First-principles data

Hf3N4 (Fd-3m), neutral Hf vacancy (6-fold site), 28-atom cell, N-rich; PET-OMat-S+D3(BJ) (machine-learned potential); defect formation energy: 7.25 eV
Ti₂NbTa₃C₆ (No. 6), neutral interstitial N, 24 atoms per supercell, pure elements as reference; PET-OMat-S (machine-learned potential); defect formation energy: 3.94 eV
zinc silicon nitride (No. 156), neutral Si self-interstitial, 36 atoms per supercell, pure elements as reference; PBE+D3 (remark: doubtful: it includes the strain energy of another functional's geometry); defect formation energy: 4.10 eV
molybdenite (molybdenum disulphide) (No. 194), neutral vacant Mo site, 24-atom cell, S-rich growth conditions; MACE-MPA-0 (machine-learned potential) (remark: doubtful: it includes the strain energy of another functional's geometry); defect formation energy: 3.02 eV
GaAl₅NP₂As₃ (No. 8), neutral vacant As site (site 1 of 3), 36 atoms per supercell, pure elements as reference; PBE+D3(BJ) (remark: doubtful: it includes the strain energy of another functional's geometry); defect formation energy: 2.58 eV
BiSbSeTe₂ (No. 160), neutral Te self-interstitial, 35 atoms per supercell, pure elements as reference; PBE+D3(BJ); defect formation energy: 2.17 eV
tetragonal iron disilicide, neutral interstitial N, 24 atoms per supercell, pure elements as reference; DFT (PBE); defect formation energy: 1.37 eV
NbZr3O8 (Pmm2), neutral Zr vacancy (site 1 of 2), 24-atom cell, from the pure elements; DFT (PBE); defect formation energy: 7.66 eV
ZrTi2N3 (P-3m1), neutral Ti vacancy, 24-atom cell, from the pure elements; PET-MAD-S 1.6 (machine-learned potential); defect formation energy: 3.54 eV
ZnCdMgO₃ (No. 156), neutral vacant Cd site, 24 atoms per supercell, pure elements as reference; MACE-MPA-0+D3(BJ) (machine-learned potential); defect formation energy: 3.04 eV
ordered Cd₀.₂₅Hg₀.₇₅Te (No. 25), neutral vacant Hg site (site 2 of 4), 32 atoms per supercell, pure elements as reference; DFT-LDA (remark: doubtful: it includes the strain energy of another functional's geometry); defect formation energy: 1.68 eV
CaH₄CdO₄, neutral vacant H site (site 1 of 2) in a sheet, 20 atoms per supercell, pure elements as reference; RPBE; defect formation energy: 2.71 eV
molybdenum mononitride (No. 194), neutral vacant Mo site (site 2 of 2), 32-atom cell, N-rich growth conditions; DFT (PBE) (remark: doubtful); defect formation energy: -0.84 eV
NiCo₃Si₈ (No. 139), neutral Si on the Co site (site 2 of 2), 24 atoms per supercell, pure elements as reference; DFT-LDA (remark: doubtful: it includes the strain energy of another functional's geometry); defect formation energy: 2.74 eV
ReRuB4 (P-6m2), neutral B vacancy (site 2 of 2), 24-atom cell, from the pure elements; revTPSS (remark: doubtful: it includes the strain energy of another functional's geometry); defect formation energy: 2.83 eV
AlGaGeO₅ (No. 7), neutral Ge on the Ga site (6-fold site), 32 atoms per supercell, pure elements as reference; r2SCAN meta-GGA (remark: doubtful: it includes the strain energy of another functional's geometry); defect formation energy: 2.93 eV
WNbS₄ (No. 187), neutral Nb on the W site, 24 atoms per supercell, pure elements as reference; SevenNet-0 (machine-learned potential) (remark: doubtful: it includes the strain energy of another functional's geometry); defect formation energy: -0.47 eV
ordered Sn₀.₁Ge₀.₆Si₀.₃ (No. 160), neutral Sn on the Ge site (site 6 of 6), 30 atoms per supercell, pure elements as reference; MACE-MPA-0 (machine-learned potential); defect formation energy: 0.22 eV
Pt₂S₂SeTe (No. 156), neutral Se on the Te site, 24 atoms per supercell, pure elements as reference; rev-vdW-DF2; defect formation energy: -0.16 eV
Zn₂Hg₂CdTe₅ (No. 44), neutral Hg self-interstitial, 30 atoms per supercell, pure elements as reference; MACE-MPA-0 (machine-learned potential) (remark: doubtful); defect formation energy: 1.24 eV
Ni (Fm-3m), neutral Ni interstitial, 27-atom cell, from the pure elements; MEAM (force field); defect formation energy: 7.14 eV
HfGeO4 (Cmmm), neutral Hf vacancy, 24-atom cell, from the pure elements; DFT-LDA (remark: doubtful: it includes the strain energy of another functional's geometry); defect formation energy: 16.99 eV
Ta2NbN3 (P-6m2), neutral N vacancy (next to 3 Nb and 3 Ta), 24-atom cell, from the pure elements; SevenNet-0 (machine-learned potential); defect formation energy: 3.42 eV
Nb₄CN₃ (No. 8), neutral vacant Nb site (next to 3 C and 3 N), 24 atoms per supercell, pure elements as reference; DFT (PBE); defect formation energy: 4.02 eV